- GaAlSb2 in P-4m2, Sc on Al's site, an ordered alloy, with the pure elements as reservoirs: r²SCAN+rVV10 with HSE06 band edges (remark: not checked against measurements) E_form (E_F at midgap) -0.17 eV, q minimizing the formation energy E_f(q) at E_F = E_g/2 above the VBM 0.00 e
- amorphous In-Ga-Zn-O (In:Ga:Zn = 1:2:1), O atom (bonded to 1 In and 2 Ga; 3.32 Å from the defect) at an O vacancy (charge +2; the missing O was bonded to 1 In, 2 Ga and 1 Zn; nearest metals In at 2.2 Å, Ga at 2.3 Å, Ga at 2.3 Å, Zn at 2.4 Å and Ga at 3.2 Å): LAK on r²SCAN geometries (remark: such values missed their lab check; a learned potential made the glass; includes a lasting rearrangement of the glass; the sign means little, as η is near 1) ¹⁷O quadrupole coupling C_Q (eQV_zz/h) 3.56 MHz
- reaction Ir(C2H4)2(acac)* → Ir(C2H4)(acac)* + C2H4* on Ir(211) precovered with 7.7 NH per nm², 1.82 nm² cell, acac: acetylacetonate: rev-vdW-DF2 (remark: the barrier may be far too high, as the path may not begin at the reactant's lowest pose) length of the breaking Ir-C bond in the transition state 2.60 Å, imaginary frequency of the transition state (magnitude, rigid slab) 109 1/cm, net Bader charge of the adsorbate at the transition state 0.03 e, ZPE(TS) − ZPE(reactant state) -0.06 eV
- (V_O + 2H) defect near the interface of Si4O5N2 with the Si(001) substrate, 0.6 Å deep in a-Si4O5N2, measured from interface 1: r2SCAN (remark: one site in one model; not checked against measurements) ΔE_pass (molecular H2 reference, E_F at Si midgap, negative if exothermic) -1.68 eV
- clean GaN (10-10), reaction Mg(C5H5)2(g) → MgC5H5* + C5H5* (dissociative adsorption; MgC5H5 goes to the N atom and C5H5 to the Ga atom) at two top atoms that face each other across a trough (bare Ga and bare N), 1.32 nm² surface cell: ωB97M-V//r²SCAN+rVV10 (remark: r2SCAN+rVV10 missed its lab check on barriers; a higher saddle may lie on the way; a lower path may exist; crowded by its periodic images; the saddle covers only a later part of the step; the saddle covers only part of the step) reverse reaction barrier 0.16 eV
- indium zinc oxide (amorphous, 2 In per 1 Zn), O atom (bonded to 3 In and 1 Zn at 2.01 to 2.25 Å), undefected host, quenched structure no. 7: r²SCAN with semicore states (remark: such values missed their lab check; a learned potential made the glass) ¹⁷O quadrupole coupling C_Q (eQV_zz/h) 2.54 MHz
- β-Si3N4(10-10) with 4.5 NH2 and 4.5 NH per nm², O atom (in O2; bonded to O, and to Si of the surface; accepting an H bond from N) of reacted O3 (split into H2NO (with NH2 from the slab, with no bond to the surface) and O2 (on Si)), coverage 0.76 per nm²: r²SCAN on r²SCAN+rVV10 geometries (remark: other products may be lower; less sure, as electrons probably drifted into a level that the hole pulls down) atoms-in-molecules (AIM) charge on O with the core vacancy present and its charge counted -0.47 e, adsorbate Bader electron gain in the core-hole state (overstates charge transfer) 0.41
- beta-Ga2O3 in C2/m, Hf on Ga's site next to a vacancy of Ga, on the Ga site with 4 O neighbours at a mean 1.84 Å and the Ga site with 4 O neighbours at a mean 1.84 Å, net spin 1 μB at charge -1 and 0 μB at charge -2, in a metastable form at charge -2: DD-r²SCAN (remark: it has rearranged away from the named sites; one charge is never the lowest (negative U)) configuration coordinate displacement ΔQ for the -1/-2 transition 2.67 amu^½ Å, max. atomic displacement, -1/-2 0.18 Å